With hybrid DFT (HSE06), we obtain for O_i point defect near the interface of a-HfO₂ on a-SiO₂ (6.0 Å into the amorphous HfO2 from interface 1, bonded to 2 O at charge +2, bonded to 3 Hf at charge -2) (remark: one site in one model; this method missed its lab check) an E_t − E_v (+2/+1), a-HfO₂ of 1.35 eV, an E_CBM(a-HfO₂) − ε(+2/+1) of 4.20 eV, an E_t − E_v (+2/+1), a-SiO₂ of 2.08 eV, an E_CBM(a-SiO₂) − ε(+2/+1) of 5.39 eV, an E_t − E_v (+1/0), a-HfO₂ of 1.42 eV and an E_CBM(a-HfO₂) − ε(+1/0) of 4.14 eV.
Calculations on H_i point defect near the interface of a-HfO₂ on a-Al₂O₃ (1.1 Å into the amorphous Al2O3 from interface 1, bonded to 1 O at charge +1, bonded to 1 Al + 1 Hf at charge -1) with DFT (r2SCAN) (remark: one site in one model; one charge is only metastable; its depth differs with its charge; the same calculation in HSE06 missed its lab check) yield an E_t − E_v (+1/0), a-HfO₂ of 4.57 eV.